First-principles data

Q: What does PBEsol ΔSCF on r2SCAN+rVV10 geometries give for a C atom (in a molecule with no bond to the surface; bonded to O and Co; one of 2 alike) of intact adsorbed CoCp(CO)2 on hydroxylated α-Al2O3(0001), with 15.3 bridging OH per nm² (coverage 0.73 per nm²) (remark: not checked against measurements; less sure, as electrons probably drifted into a level that the hole pulls down)?
A: The core-level C 1s binding-energy shift (relative to C bonded to O and Co in gaseous CoCp(CO)2) is -0.73 eV.

Task: estimate the PBEsol ΔSCF on r2SCAN+rVV10 geometries result for a C atom (bonded to 3 H and Si; one of 2 alike) of intact adsorbed SiMe2(NMe2)2 on surface-hydroxylated anatase TiO₂(001) (4.7 OH_t/nm²) (0.78 nm⁻² coverage) (remark: not checked against measurements; the real surface's full reconstruction is left out; at best metastable, as a reacted form is lower).
Answer: C 1s core-level binding energy minus that of C bonded to 3 H and one Si in SiMe2(NMe2)2(g) -0.43 eV

Task: estimate the PBEsol ΔSCF on r2SCAN+rVV10 geometries result for a C atom (in C2F3O2; bonded to 3 F and C) of reacted CF3COOH (split into C2F3O2 (on Cu) and H (on O)) on pristine Cu₂O(111) (0.81 nm⁻² coverage) (remark: not checked against measurements; another termination may be more stable; the surface is metastable, as it has a lower form; includes a rearrangement of the slab; other products may be lower; less sure, as electrons probably drifted into a level that the hole pulls down).
Answer: C 1s XPS chemical shift referenced to the C atom bonded to C and 3 F in the free CF₃COOH molecule -2.07 eV

Q: What does HSE06 ΔSCF on r2SCAN+rVV10 geometries give for a C atom (in C5HF6O2; bonded to 3 F and C; C-F 1.31 to 1.47 Å, C-C 1.50 Å) of reacted hexafluoroacetylacetone (enol) (split into C5HF6O2 (on Ga and N) and H (on N)) on pristine GaN(101̄0) (1.01 nm⁻² coverage) (remark: not checked against measurements; other products may be lower; less sure, as electrons probably drifted into a level that the hole pulls down)?
A: The C 1s binding energy shift relative to gas-phase Hhfac (C bonded to 3 F and C, at 1.34, 1.34, 1.34 and 1.52 Å from its heavy neighbors) is -1.67 eV.

Task: estimate the PBEsol ΔSCF on r2SCAN+rVV10 geometries result for a C atom (bonded to 3 H and C; one of 2 alike) of intact adsorbed AlMe2(OiPr) on bare MgO(100) (coverage 0.71 per nm²) (remark: not checked against measurements).
Answer: C 1s CLS (zero at C attached to 3 H and C in gas-phase Me2AlOiPr) -1.02 eV

Q: What does PBEsol ΔSCF on r2SCAN+rVV10 geometries give for a C atom (bonded to 3 H and N; one of 2 alike) of intact adsorbed HNMe2 on bare cubic TaN(100), distorted (coverage 0.65 per nm²) (remark: not checked against measurements; the thin slab distorts; the surface is metastable, as it has a lower form; the slab is probably too thin, so it may be 0.4 eV off)?
A: The core-level C 1s binding-energy shift (relative to C bonded to 3 H and N in gaseous HNMe2, after adding the adsorbate-free surface's work function) is -1.17 eV.

Q: What does RPBE ΔSCF on r2SCAN+rVV10 geometries give for a C atom (in C7H9; bonded to H and 2 C; C-C 1.39 to 1.44 Å) of the adsorbed product of the step Ru(EtCp)2 → Ru(EtCp)* + EtCp* on (111) surface of iridium with 25% of its fcc hollows occupied by oxygen in a 2×2 superstructure (0.98 nm⁻² coverage) (remark: not checked against measurements; the product may have lower forms)?
A: The core-level C 1s binding-energy shift (relative to C bonded to H, 2 C and Ru in gaseous Ru(EtCp)2, the lower in binding energy of 2 such, after adding the adsorbate-free surface's work function) is -0.86 eV.

Task: estimate the PBEsol ΔSCF on r2SCAN+rVV10 geometries result for a C atom (bonded to 2 H, C and Zn; one of 2 alike) of intact adsorbed ZnEt2 on amorphous InGaZnO₄ with 6.9 OH groups/nm² (0.43 nm⁻² coverage) (remark: not checked against measurements; one small patch, and a learned potential made the glass; the surface is metastable, as it has a lower form).
Answer: core-level binding-energy shift of C 1s with respect to C bonded to 2 H, C and Zn in ZnEt2 vapor -1.32 eV

Q: What does HSE06 ΔSCF on r2SCAN geometries give for the O_{C}–Ge_{Si} center in 4H-silicon carbide (4H polytype, charge +2, on the C site with 4 Si at 1.88 to 1.90 Å and the Si site with 4 C at 1.89 to 1.90 Å, atom: C with 3 Si at 1.88 to 1.92 Å and 1 Ge at 1.90 Å, 1.9 Å from the defect) (remark: such values missed their lab check)?
A: The C 1s core-level shift relative to the same site in the perfect crystal is 1.14 eV and the C 1s XPS chemical shift vs. the mean of all carbon sites in the defect-free crystal is 1.17 eV.

Task: estimate the r2SCAN ΔSCF on r2SCAN+rVV10 geometries result for a C atom (bonded to 3 H and Al) of intact adsorbed AlHMe2 on uncovered (110) face of molybdenum (0.89 nm⁻² coverage) (remark: not checked against measurements; partly dissociated, with a bond stretched by over 18%; at best metastable, as a reacted form is lower).
Answer: core-level C 1s binding-energy shift (relative to C bonded to 3 H and Al in gaseous AlHMe2, after adding the adsorbate-free surface's work function) -1.56 eV, initial-state part of the C 1s shift (relative to C bonded to 3 H and Al in gaseous AlHMe2, after adding the adsorbate-free surface's work function) 0.47 eV and final-state (screening) part of the C 1s shift (relative to C bonded to 3 H and Al in gaseous AlHMe2, after adding the adsorbate-free surface's work function) -2.03 eV

Task: estimate the HSE06 ΔSCF on r2SCAN+rVV10 geometries result for a C atom (bonded to 2 C and N) of intact adsorbed aniline on bare zinc-blende ZnS(110) (0.82 nm⁻² coverage) (remark: not checked against measurements).
Answer: C 1s core-level shift relative to C bonded to N and 2 C in gas-phase aniline 0.01 eV

Task: estimate the r2SCAN ΔSCF on r2SCAN+rVV10 geometries result for a C atom (bonded to 3 H and Si; C-Si 1.85 Å) of intact adsorbed SiMe2Cl2 on hydroxylated m-HfO₂(1̄11) with terminal and bridging OH coverages of 2.3 and 2.3 nm⁻² (0.76 nm⁻² coverage) (remark: not checked against measurements; partly dissociated, with a bond stretched by over 18%; at best metastable, as a reacted form is lower).
Answer: core-level C 1s binding-energy shift (relative to C bonded to 3 H and Si in gaseous SiMe2Cl2) -1.24 eV, initial-state part of the C 1s shift (relative to C bonded to 3 H and Si in gaseous SiMe2Cl2) -0.28 eV and final-state (screening) part of the C 1s shift (relative to C bonded to 3 H and Si in gaseous SiMe2Cl2) -0.96 eV